{"formula": "SrAl2Si2", "sg": "I4/mmm", "case": "(001) surface, another cut", "xc": "r2SCAN meta-GGA", "surface energy [J/m²]": 0.98}
{"formula": "CaMgNi", "sg": "P-62m, No. 189", "case": "(0001) surface, NSP calculation", "xc": "r2SCAN meta-GGA", "surface energy [J/m²]": 0.96}
{"formula": "CsLaPt4", "sg": "R-3m, No. 166", "case": "(0001) surface", "xc": "r²SCAN+rVV10", "surface energy [J/m²]": 0.46}
{"formula": "Ca5HO4", "sg": "I4/m", "case": "(100) surface", "xc": "r²SCAN+rVV10", "surface energy [J/m²]": 0.56}
{"formula": "Pt2AuGa", "sg": "P4/mmm", "case": "(100) surface", "xc": "r2SCAN meta-GGA", "surface energy [J/m²]": 1.41}
{"formula": "PtPbBi", "sg": "F-43m, No. 216", "case": "(1 1 1) surface", "xc": "r²SCAN+rVV10", "surface energy [J/m²]": 0.65}
{"formula": "K2ThC6", "sg": "C2/c, No. 15", "case": "(1 0 -1) surface", "xc": "r²SCAN+rVV10", "surface energy [J/m²]": 0.04}
{"formula": "HfRe2", "sg": "P6_3/mmc, No. 194", "case": "(0001) surface, differently terminated", "xc": "DFT (PBE)", "surface energy [J/m²]": 2.99}
{"formula": "SrGaSiH", "sg": "P3m1, No. 156", "case": "(0001) surface", "xc": "r²SCAN+rVV10", "remark": "may be polar", "surface energy [J/m²]": 0.82}
{"formula": "Ba2ZnN2", "sg": "Ibam", "case": "(100) surface", "xc": "r²SCAN+rVV10", "surface energy [J/m²]": 0.46}
{"formula": "YPd2Si2", "sg": "I4/mmm, No. 139", "case": "(1 0 1) surface", "xc": "r2SCAN meta-GGA", "surface energy [J/m²]": 1.66}
{"formula": "YSn2", "sg": "Cmcm", "case": "(001) surface", "xc": "DFT (PBE)", "surface energy [J/m²]": 0.90}
{"formula": "LaRe3B2", "sg": "P6/mmm, No. 191", "case": "(11-21) surface", "xc": "DFT (PBE)", "surface energy [J/m²]": 1.95}
{"formula": "ordered Cs0.5Li1.5Pt3", "sg": "P6/m, No. 175", "case": "(11-22) surface", "xc": "r2SCAN meta-GGA", "surface energy [J/m²]": 0.92}
{"formula": "CuI", "sg": "P4/nmm", "case": "(001) surface", "xc": "r²SCAN+D4", "surface energy [J/m²]": 0.12}
{"formula": "Ac2RuSiAs", "sg": "P4/nmm, No. 129", "case": "(0 0 1) surface", "xc": "r2SCAN meta-GGA", "surface energy [J/m²]": 0.46}
{"formula": "LaNiSi2", "sg": "Cmcm, No. 63", "case": "(1 1 0) surface, NSP calculation", "xc": "r2SCAN meta-GGA", "surface energy [J/m²]": 1.35}
{"formula": "PdPtGe", "sg": "Pnma", "case": "(301) surface", "xc": "r2SCAN meta-GGA", "surface energy [J/m²]": 1.11}
{"formula": "LaPdGe", "sg": "P63/mmc", "case": "(10-12) surface", "xc": "r2SCAN meta-GGA", "surface energy [J/m²]": 1.00}
{"formula": "tungsten tetraboride (WB4)", "sg": "P6_3/mmc, No. 194", "case": "(10-13) surface", "xc": "r2SCAN meta-GGA", "surface energy [J/m²]": 3.33}
{"formula": "L12 ThRh3", "case": "(1 1 0) surface", "xc": "r²SCAN+rVV10", "surface energy [J/m²]": 2.23}
{"formula": "LaAu", "sg": "Fm-3m, No. 225", "case": "(2 1 0) surface", "xc": "DFT (PBE)", "surface energy [J/m²]": 0.70}
{"formula": "AgAlGeSe4", "sg": "I-4", "case": "(211) surface", "xc": "r²SCAN+rVV10", "remark": "may be polar", "surface energy [J/m²]": 0.59}
{"formula": "LaRh3B2", "sg": "P6/mmm", "case": "(11-21) surface", "xc": "DFT (PBE)", "surface energy [J/m²]": 1.52}
{"formula": "LiAlGeO4", "sg": "Imma", "case": "(001) surface", "xc": "r2SCAN meta-GGA", "surface energy [J/m²]": 0.82}
{"formula": "CsYRu4As4", "sg": "P4/mmm", "case": "(001) surface", "xc": "DFT (PBE)", "surface energy [J/m²]": 0.25}
{"formula": "Pa3PbB", "sg": "Pm-3m", "case": "(100) surface", "xc": "r²SCAN+rVV10", "surface energy [J/m²]": 1.43}
{"formula": "NaSrPd4", "sg": "Cmmm", "case": "(221) surface", "xc": "DFT-LDA", "surface energy [J/m²]": 1.25}
{"formula": "LiZr2Te3", "sg": "P63/mmc", "case": "(10-10) surface", "xc": "r²SCAN+rVV10", "surface energy [J/m²]": 0.65}
{"formula": "Hf2ReAu", "sg": "Fm-3m, No. 225", "case": "(3 3 1) surface", "xc": "r²SCAN+rVV10", "surface energy [J/m²]": 2.34}
{"formula": "Ba2MgB6O12", "sg": "R-3, No. 148", "case": "(01-12) surface", "xc": "r²SCAN+rVV10", "surface energy [J/m²]": 0.79}
{"formula": "PtSi51", "sg": "P1, No. 1", "case": "(0 1 0) surface", "xc": "r2SCAN meta-GGA", "surface energy [J/m²]": 1.56}